SrPbHfTiO6 (I-4, no. 82) by DFT-PBE (remark: doubtful) -> hole effective mass (harmonic mean over directions) 1.311 m₀
4H-GaSe, nanosheet, 3-layer-thick film by DFT (LDA) -> hole effective mass (harmonic mean over directions) 1.755 m₀
InScGaAlO6 (R3, no. 146) by DFT (LDA) (remark: doubtful) -> hole effective mass (harmonic mean over directions) 2.037 m₀
In3Se2S (Cm) by vdW-DF2 -> hole effective mass (harmonic mean over directions) 0.125 m₀
HfSiC2 (P3m1) by GLLB-SC -> hole effective mass (harmonic mean over directions) 0.918 m₀
HfTiSi6O16 (C2, no. 5) by DFT-PBE (remark: doubtful) -> hole effective mass (harmonic mean over directions) 1.868 m₀
In4Se3S (Cm), sheet, 2 layers by PBE+D3(BJ) (remark: doubtful) -> hole effective mass (harmonic mean over directions) 2.444 m₀
Mn2CoZnF8 (P2/m) by DFT-PBE (remark: doubtful) -> hole effective mass (harmonic mean over directions) 2.490 m₀
cubic BaTiO3 (Pm-3m) by DFT-r2SCAN (remark: doubtful) -> hole effective mass (harmonic mean over directions) 1.117 m₀
YScNb2O8 (P2) by DFT-PBE -> hole effective mass (harmonic mean over directions) 2.430 m₀
ZrS2 (Pca21) by DFT-r2SCAN -> hole effective mass (harmonic mean over directions) 0.438 m₀
CdZnCl4 (C2/m, no. 12) by PBE+D3(BJ) (remark: doubtful) -> hole effective mass (harmonic mean over directions) 1.401 m₀
Mg3ZnSi2O8 (P-3m1, no. 164) by vdW-DF -> hole effective mass (harmonic mean over directions) 3.485 m₀
Hf2ZrSi3N8 (P1, no. 1) by DFT-PBE -> hole effective mass (harmonic mean over directions) 1.469 m₀
InGaO3 (R3c) by DFT-r2SCAN -> hole effective mass (harmonic mean over directions) 1.529 m₀
Si2Te3S (C2) by mBJ -> hole effective mass (harmonic mean over directions) 0.968 m₀
Y2In2AlGa3O12 (R3, no. 146) by DFT-r2SCAN -> hole effective mass (harmonic mean over directions) 1.944 m₀
BaSrSnTiO6 (F-43m, no. 216) by DFT-PBE (remark: doubtful) -> hole effective mass (harmonic mean over directions) 1.157 m₀
LiSbO2 (P4mm, no. 99) by DFT-r2SCAN -> hole effective mass (harmonic mean over directions) 0.997 m₀
InAlO3 (R32) by DFT-r2SCAN (remark: doubtful) -> hole effective mass (harmonic mean over directions) 1.704 m₀
ZrNBr (Pmmn), sheet, 1 layer by PBE+D3(BJ) -> hole effective mass (harmonic mean over directions) 0.498 m₀
β-GaS (P6_3/mmc, no. 194), nanosheet, layer number N = 1 by r2SCAN+D3(BJ) (remark: doubtful) -> hole effective mass (harmonic mean over directions) 3.110 m₀
CsRbSnClI5 (Imm2) by DFT-PBE (remark: doubtful: the gap is so narrow that the bands may be inverted) -> hole effective mass (harmonic mean over directions) 0.975 m₀
ScGaP2O8 (P-4, no. 81) by DFT-PBEsol (remark: doubtful) -> hole effective mass (harmonic mean over directions) 5.693 m₀
ScInN2 (P3m1, no. 156) by DFT-PBEsol (remark: doubtful) -> hole effective mass (harmonic mean over directions) 0.583 m₀
Cd4ZnS3Se2 (Cm, no. 8) by DFT-PBEsol -> hole effective mass (harmonic mean over directions) 0.249 m₀
Li4Cd2SiGeO8 (C2, no. 5) by DFT (LDA) (remark: doubtful) -> hole effective mass (harmonic mean over directions) 2.910 m₀
corundum-type Co2O3 by DFT-PBE (remark: doubtful) -> hole effective mass (harmonic mean over directions) 3.926 m₀
In4AlGaP3As3 (Cm, no. 8) by DFT (LDA) (remark: doubtful: the gap is so narrow that the bands may be inverted) -> hole effective mass (harmonic mean over directions) 0.088 m₀
Zr3Se2S4, nanosheet by DFT-r2SCAN -> hole effective mass (harmonic mean over directions) 0.266 m₀
Sb4SeTe5 (P2/m), sheet, 1 layer by RPBE+D3 -> hole effective mass (harmonic mean over directions) 0.745 m₀
ZrPtS2Se2 (Pm, no. 6) by r2SCAN+rVV10 -> hole effective mass (harmonic mean over directions) 0.726 m₀